DFT results

rhombohedral Zr5C2N3 in R-3m, biaxially strained by -0.75% in the (0001) plane | GGA-PBE | lattice constant a 3.262 Å | lattice constant c 40.37 Å | density 6.993 g/cm³ | mean distance to the nearest neighbour 2.301 Å | shortest distance from N to its first shell of neighbours 2.286 Å | longest distance from N to its first shell of neighbours 2.345 Å
hexagonal ScAgSn in P-62m | r2SCAN meta-GGA | energy of formation -0.50 eV per atom